Computed values

crystal, system, method, remark, ΔG_PC relative to isolated reactants (T = 25 °C) [kJ mol⁻¹]
the aqueous oxidation of the Si-Si bond of SiF-Si across the dimer of a nine-atom cage cut from Si(100) and capped with H (a cluster model of silicon) by HO2⁻, "3 further explicit waters, etchant at 1 mol/L, multistep oxidation", ωB97M-V/C-PCM//B3LYP-D4, this method missed its lab check, -530.2
the aqueous cleavage of the Ge-O bond of Ge(OGeH3)(OH)2-OGeH3 (a cluster model of GeO2) by HF, "3 further explicit waters, etchant at 1 mol/L, associative path", ωB97M-V/SMD//B3LYP-D4, this method missed its lab check, 14.0
"breaking of the Ge-Si bond in a cluster model of SiGe, GeH(SiH3)(OH)-SiH3, on reaction with OH⁻ in the aqueous phase", "plus 3 explicit H2O, etchant conc. 1 M, proceeding associatively", DLPNO-CCSD(T)/CBS//B3LYP-D4 plus ωB97M-V/SMD solvation, this method missed its lab check, -3.9
"breaking of the Ge-Si bond in a cluster model of SiGe, Ge(SiH3)(OH)2-SiH3, on reaction with HF2⁻ in the aqueous phase", "plus 3 explicit H2O, etchant conc. 1 M, proceeding associatively", LC-ωPBE-D3(BJ)/SMD//B3LYP-D4, this method missed its lab check, -12.2
the aqueous cleavage of the Si-N bond of Si(OH)3-NHSiH3 (a cluster model of silicon nitride) by HF2⁻, "3 further explicit waters, etchant at 1 mol/L, associative path", DLPNO-CCSD(T)/CBS//B3LYP-D4 plus ωB97M-V/SMD solvation, this method missed its lab check, -35.9
H3PO4-mediated Si–O bond scission in aqueous Si(OH)3-OAl(OH)2(H2O) (a molecular model of aluminum silicate), "plus 3 explicit H2O, etchant conc. 1 M, proceeding associatively", ωB97M-V/C-PCM//B3LYP-D4, "this method missed its lab check; includes the metal's uptake of water; the metal may hold too few waters; forms with a further bridge, which can be much lower, were left out", -0.9
aqueous cleavage of the Ge-Ge bond of Ge(GeH3)(OH)2-GeH3 (a cluster model of germanium) by HF with acetic acid, "associative reaction path, 1 M etchant as a preformed complex, 3 added explicit waters", r2SCAN-D4/SMD//B3LYP-D4, this method missed its lab check, -8.5
"aqueous cleavage of the Zn-O bond of Zn(OH)(H2O)2-OZn(OH)(H2O)2 (a cluster model of an oxide of In, Ga, Zn or Sn, such as IGZO or ITO) by two HF", "3 additional explicit water molecules, 1 M preassociated etchant, incoming ligand binds to the metal first", LC-ωPBE-D3(BJ)/SMD//B3LYP-D4, "this method missed its lab check; includes the metal's uptake of water; the metal may hold too few waters; forms with a further bridge, which can be much lower, were left out", -55.8